Calculations on the reaction Ru(EtCp)2 → C14H17Ru* + H* (by C-H scission; Ru(EtCp)2 = bis(ethylcyclopentadienyl)ruthenium) at a full inhibitor layer of butyltrihydroxysilane (bound by Si(nBu)(OH)3 → SiC4H11O3* + ½ H2; 5.1 per nm²) on bare Ru(0001) (1.57 nm² cell, gas at 10 Pa) with transition-state theory on r2SCAN+rVV10 (remark: not checked against measurements; from a constrained structure, not a true saddle; with estimated vibrations) yield an Arrhenius Ea of the reaction from the adsorbed state at 250 °C of 4.62 eV, a log10 of the pre-exponential factor for the reaction from the adsorbed state in s⁻¹ at 250 °C of 12.8, a log10 of the surface reaction rate constant relative to the adsorbed state, k in s⁻¹, T = 250 °C of -31.7 and a log10 of the fraction of impinging molecules that react at 250 °C of -44.3. Calculations on the reaction O-H* + Si(NCO)4 → O-Si(NCO)3* + HNCO at a full inhibitor layer of (dimethylamino)trimethylsilane (bound by SiMe3(NMe2) + H* → SiC3H9* + C2H7N; 2.8 per nm²), less one molecule per cell, on amorphous SiO2 surface with an OH density of 4.1 nm⁻² (surface cell area 1.45 nm², p = 10 Pa) with transition-state theory on HSE06-D3(BJ)//r2SCAN+rVV10 (remark: not checked against measurements; one patch of a glass that a learned potential made; the slab has a lower form; with estimated vibrations) yield an Arrhenius Ea of the reaction from the adsorbed state at 250 °C of 1.55 eV, a log10 of the surface reaction rate constant relative to the adsorbed state, k in s⁻¹, T = 250 °C of -3.8, a log10 of the back-reaction rate constant in s⁻¹ at 250 °C of -1.8 and a log10 of the fraction of impinging molecules that react at 250 °C of -13.8. Calculations on the reaction O-H* + HfCl4 → O-HfCl3* + HCl on aminated monoclinic HfO2(001) with 3.8 × 10¹⁴ cm⁻² bridging NH2 and 3.8 × 10¹⁴ cm⁻² bridging OH (surface cell area 1.06 nm², p = 10 Pa) with transition-state theory on rev-vdW-DF2//r2SCAN+rVV10 (remark: this method missed its lab check on sticking probabilities; the slab has a lower form) yield an Arrhenius Ea of the reaction from the adsorbed state at 250 °C of 0.99 eV, a log10 of the surface reaction rate constant relative to the adsorbed state, k in s⁻¹, T = 250 °C of 3.1, a log10 of the back-reaction rate constant in s⁻¹ at 250 °C of 2.6 and a log10 of the fraction of impinging molecules that react at 250 °C of 0.0. Calculations on the reaction Si(OH)(OtBu)3 → Si(OtBu)3* + OH* (Si(OH)(OtBu)3 = tris(tert-butoxy)(hydroxy)silane) at a full inhibitor layer of (dimethylamino)trimethylsilane (bound by SiMe3(NMe2) → SiC5H14N* + ½ H2; 2.0 per nm²) on bare Mo(110) (1.54 nm² cell, gas at 10 Pa) with transition-state theory on r2SCAN+rVV10 (remark: not checked against measurements; from a constrained structure, not a true saddle; the inhibitors move aside, over an unknown barrier; with estimated vibrations) yield an Arrhenius Ea of the reaction from the adsorbed state at 250 °C of 1.72 eV, a log10 of the pre-exponential factor for the reaction from the adsorbed state in s⁻¹ at 250 °C of 12.2, a log10 of the surface reaction rate constant relative to the adsorbed state, k in s⁻¹, T = 250 °C of -4.4 and a log10 of the fraction of impinging molecules that react at 250 °C of -17.9.